r2SCAN gives La$_2$Ag$_2$Sn (space group Immm) an average atomic basin volume of lanthanum from Bader analysis of 25.2 Å3, an average atomic basin volume of silver from Bader analysis of 25.5 Å3 and an average atomic basin volume of tin from Bader analysis of 32.5 Å3. r2SCAN predicts that ZrPd$_4$Sn (space group Cmmm) has an average atomic basin volume of zirconium from Bader analysis of 12.9 Å3, an average atomic basin volume of palladium from Bader analysis of 17.7 Å3 and an average atomic basin volume of tin from Bader analysis of 16.7 Å3. r2SCAN+rVV10 predicts that La$_2$SnBi$_6$ (space group C2/m) has an average atomic basin volume of lanthanum from Bader analysis of 24.2 Å3, an average atomic basin volume of tin from Bader analysis of 29.4 Å3 and an average atomic basin volume of bismuth from Bader analysis of 34.9 Å3. r2SCAN+rVV10 predicts that TeSe$_5$ (space group C2) has an average atomic basin volume of tellurium from Bader analysis of 31.5 Å3 and an average atomic basin volume of selenium from Bader analysis of 27.2 Å3. r2SCAN gives ZrNb3C4 (space group R-3m) an average atomic basin volume of zirconium from Bader analysis of 11.1 Å3, an average atomic basin volume of niobium from Bader analysis of 11.0 Å3 and an average atomic basin volume of carbon from Bader analysis of 12.3 Å3. r2SCAN gives tetragonal Ruddlesden-Popper Sr$_3$Hf$_2$O$_7$ (space group I4/mmm) an average atomic basin volume of strontium from Bader analysis of 17.4 Å3, an average atomic basin volume of hafnium from Bader analysis of 9.5 Å3 and an average atomic basin volume of oxygen from Bader analysis of 15.0 Å3. r2SCAN gives Mg4Rh3Pt (space group I4/mmm) an average atomic basin volume of magnesium from Bader analysis of 5.1 Å3, an average atomic basin volume of rhodium from Bader analysis of 23.9 Å3 and an average atomic basin volume of platinum from Bader analysis of 26.8 Å3. r2SCAN+rVV10 gives ordered Ba$_{0.2}$Ca$_{0.8}$Se (space group C2/m) an average atomic basin volume of barium from Bader analysis of 26.0 Å3, an average atomic basin volume of calcium from Bader analysis of 14.2 Å3 and an average atomic basin volume of selenium from Bader analysis of 39.0 Å3. r2SCAN gives Zr$_{10}$GeBi$_6$ (space group P$\bar{3}$1m) an average atomic basin volume of zirconium from Bader analysis of 17.9 Å3, an average atomic basin volume of germanium from Bader analysis of 25.2 Å3 and an average atomic basin volume of bismuth from Bader analysis of 31.1 Å3. r2SCAN predicts that Y$_5$GeSi$_2$ (space group I4/mcm) has an average atomic basin volume of yttrium from Bader analysis of 18.8 Å3, an average atomic basin volume of germanium from Bader analysis of 38.7 Å3 and an average atomic basin volume of silicon from Bader analysis of 30.7 Å3. r2SCAN gives MgZn$_6$Ga$_8$ (space group R$\bar{3}$) an average atomic basin volume of magnesium from Bader analysis of 6.7 Å3, an average atomic basin volume of zinc from Bader analysis of 17.4 Å3 and an average atomic basin volume of gallium from Bader analysis of 19.8 Å3. r2SCAN+rVV10 predicts that SnIBr (space group P3m1) has an average atomic basin volume of tin from Bader analysis of 24.5 Å3, an average atomic basin volume of iodine from Bader analysis of 47.1 Å3 and an average atomic basin volume of bromine from Bader analysis of 39.0 Å3. r2SCAN predicts that Pr$_3$Pt$_3$Sb$_4$ (space group I$\bar{4}$3d) has an average atomic basin volume of praseodymium from Bader analysis of 20.4 Å3, an average atomic basin volume of platinum from Bader analysis of 24.8 Å3 and an average atomic basin volume of antimony from Bader analysis of 28.4 Å3. r2SCAN gives MgPt$_3$B (space group R$\bar{3}$m) an average atomic basin volume of magnesium from Bader analysis of 6.0 Å3, an average atomic basin volume of platinum from Bader analysis of 20.4 Å3 and an average atomic basin volume of boron from Bader analysis of 6.0 Å3. r2SCAN gives cubic NpPd$_3$ an average atomic basin volume of neptunium from Bader analysis of 17.9 Å3 and an average atomic basin volume of palladium from Bader analysis of 17.5 Å3. r2SCAN predicts that Sc$_5$PtAl$_4$ (space group P4/mmm) has an average atomic basin volume of scandium from Bader analysis of 12.0 Å3, an average atomic basin volume of platinum from Bader analysis of 27.6 Å3 and an average atomic basin volume of aluminum from Bader analysis of 25.2 Å3. r2SCAN gives Ti$_4$TaIn (space group C2/m) an average atomic basin volume of titanium from Bader analysis of 14.2 Å3, an average atomic basin volume of tantalum from Bader analysis of 25.6 Å3 and an average atomic basin volume of indium from Bader analysis of 25.3 Å3. r2SCAN predicts that Sr$_3$P$_2$O$_2$S$_6$ (space group P$\bar{3}$m1) has an average atomic basin volume of strontium from Bader analysis of 19.5 Å3, an average atomic basin volume of phosphorus from Bader analysis of 7.5 Å3, an average atomic basin volume of oxygen from Bader analysis of 19.8 Å3 and an average atomic basin volume of sulfur from Bader analysis of 30.2 Å3. r2SCAN predicts that ScRhIr$_2$B (space group P4/mmm) has an average atomic basin volume of scandium from Bader analysis of 9.8 Å3, an average atomic basin volume of rhodium from Bader analysis of 16.3 Å3, an average atomic basin volume of iridium from Bader analysis of 18.8 Å3 and an average atomic basin volume of boron from Bader analysis of 5.5 Å3. r2SCAN gives SmCo2Ge2 (space group I4/mmm) an average atomic basin volume of samarium from Bader analysis of 17.9 Å3, an average atomic basin volume of cobalt from Bader analysis of 13.7 Å3 and an average atomic basin volume of germanium from Bader analysis of 18.0 Å3. r2SCAN gives CaSc$_2$HfS$_6$ (space group R3) an average atomic basin volume of calcium from Bader analysis of 13.5 Å3, an average atomic basin volume of scandium from Bader analysis of 10.3 Å3, an average atomic basin volume of hafnium from Bader analysis of 12.5 Å3 and an average atomic basin volume of sulfur from Bader analysis of 29.3 Å3. r2SCAN predicts that LaCu$_9$Si$_4$ (space group I4/mcm) has an average atomic basin volume of lanthanum from Bader analysis of 20.8 Å3, an average atomic basin volume of copper from Bader analysis of 12.1 Å3 and an average atomic basin volume of silicon from Bader analysis of 14.5 Å3. r2SCAN+rVV10 predicts that ordered Cs$_2$Sn$_{0.5}$Ge$_{0.5}$S$_3$ (space group Cm) has an average atomic basin volume of cesium from Bader analysis of 39.4 Å3, an average atomic basin volume of tin from Bader analysis of 18.9 Å3, an average atomic basin volume of germanium from Bader analysis of 13.4 Å3 and an average atomic basin volume of sulfur from Bader analysis of 37.1 Å3. r2SCAN predicts that EuHfGe$_2$O$_7$ (space group C2) has an average atomic basin volume of europium from Bader analysis of 18.3 Å3, an average atomic basin volume of hafnium from Bader analysis of 10.3 Å3, an average atomic basin volume of germanium from Bader analysis of 7.9 Å3 and an average atomic basin volume of oxygen from Bader analysis of 15.3 Å3.